Computed values

BN (boron nitride) (space group F-43m), V_B-Si_B associate, lowest-energy structure taken separately for each charge
functional: r²SCAN
remark: not checked against measurements
lowest eigenvalue of the elastic dipole tensor in charge state 0 (positive for lattice expansion): 15.4 eV
median of the three elastic dipole tensor eigenvalues for the defect with charge 0 (positive when the crystal tends to expand): 17.2 eV
P_1 in the 0 charge state (elastic dipole principal values ordered P_1 ≥ P_2 ≥ P_3, positive for dilatation of the crystal): 24.1 eV